Simulation summary

a-Si0.77Mg0.23O0.423N0.898
functional: r2SCAN+rVV10
remark: a learned potential made the glass
high-frequency dielectric constant ε_∞: 3.55
static dielectric constant: 8.67

a-Si0.7B0.3O1.105N0.497
functional: r2SCAN+rVV10
remark: a learned potential made the glass
high-frequency dielectric constant ε_∞: 2.62
static dielectric constant: 4.72